## nickel (#225), interstitial He at the 1/2⟨110⟩ edge dislocation, Burgers vector 1/2⟨110⟩, line along ⟨112⟩, glide plane (111), one defect per 8.7 Å of line
r2SCAN on RPBE geometries results
remark: this method missed its lab check
Eb to the dislocation, positive if attractive: 1.24 eV

## bare Mo(110), band of the umbrella of CH3 bonded to Mo and Si (mixed with the antisymmetric deformation of CH3 bonded to Mo and Si; 3 modes per cell) at the reacting site after the step SiHMe3 → SiMe3* + H*, 1.1 nm² cell
r2SCAN+rVV10 results
remark: such values missed their lab check in r2SCAN+rVV10; the product may have lower forms
ω_harm (lowest mode of the band): 1310 cm⁻¹
ν̃_harm of the band's highest-wavenumber component: 1343 cm⁻¹

## O2* → 2 O* on Hf/N-terminated HfN(100)
r2SCAN+rVV10//rev-vdW-DF2 results
remark: the same calculation in rev-vdW-DF2 missed its lab check; no saddle was found on the path
ΔE_max of the proposed path vs. adsorbed reactant: 0.00 eV
Ea,app along the proposed path (gas-phase reactant as reference): -4.48 eV

## tungsten diselenide, recoiling Se atom, 2H polytype, bonded to 3 W, 168-atom cell at 0 K, at r2SCAN+rVV10's lattice, kicked about 3° off [11-20], 47° from pointing at a bonded neighbour, on a line that passes 0.2 Å from the Se atom 3.3 Å ahead, one trajectory after a recoil of 29.7 eV
r2SCAN molecular dynamics results
E_kin of the PKA at 695.14 fs: 0.05 eV
E_kin of the PKA at 1037.85 fs: 0.20 eV

## amorphous gallium-zinc oxide (1:5 Ga:Zn), Zn atom (neighbours O at 1.94, 1.94 and 2.05 Å; H at 1.62 Å; nearest metal Zn at 2.93 Å; 1.62 Å from the defect) at an O vacancy holding one H (charge -1; as H on metal; the missing O was bonded to 5 Zn; nearest metals Zn at 2.0 Å, Zn at 2.0 Å, Zn at 2.2 Å, Zn at 2.4 Å and Zn at 2.5 Å)
HSE06 on r2SCAN geometries results
remark: such values missed their lab check; a learned potential made the glass; it may ionize in a larger cell; metals trap two of the electrons, and in HSE06 such forms are almost never as stable as charge +1
QCC C_Q for Zn-67: 20.7 MHz
electric-field-gradient (EFG) asymmetry η: 0.36

## β-Si3N4(0001) slab carrying 6.0 NH2 and 6.0 NH per square nanometer, one impact of a neutral 50 eV Ar atom, incident along the normal, aimed at a point 0.1 Å from the highest Si atom, on a line that passes 0.52 Å from H 0.9 Å above the top and 0.98 Å from N at the top, slab at 0 K, depths below the host's highest atom, negative above it
r2SCAN molecular dynamics results
remark: one trajectory, not a mean
instantaneous penetration depth of the projectile at 0.8 fs: -3.78 Å
instantaneous penetration depth of the projectile at 5 fs: -3.13 Å
instantaneous penetration depth of the projectile at 9.2 fs: -2.48 Å
instantaneous penetration depth of the projectile at 13.4 fs: -1.84 Å
instantaneous penetration depth of the projectile at 17.9 fs: -1.22 Å
instantaneous penetration depth of the projectile at 23.2 fs: -0.60 Å

## elementary step RuH2(PF3)* → RuH2* + PF3* on RuAl(110) with mixed Al/Ru termination
harmonic transition-state theory on optB88-vdW//rev-vdW-DF2 results
remark: the same calculation in rev-vdW-DF2 missed its lab check on barriers; the saddle has no imaginary mode on a rigid slab
log10 kb (s⁻¹ per site, unit coverages) at 300 °C: 11.0

## inward diffusion of O at the Pd(111) surface, the most weakly bound atom of an adsorbed layer of 5.0 O atoms/nm² (3 per cell), with the others left on the surface, from its most stable site up to 2.15 Å deep to that 2.15 to 4.3 Å deep
rev-vdW-DF2 results
remark: not checked against measurements
overall electronic energy barrier (w/o ZPVE): 1.72 eV
zero-point energy correction to the barrier: -0.02 eV
preexponential factor A at 300 °C: 7.4e+12 s⁻¹